First-principles data

CsCl-type AgSc(110) surface, 12.0 Å slab; WC; average DOS within approximately ±0.2 eV of the Fermi level 0.932 states/eV per atom
TiRuAgAl(110) surface in No. 216, 8.9 Å slab; PBEsol; average DOS within approximately ±0.2 eV of the Fermi level 0.845 states/eV per atom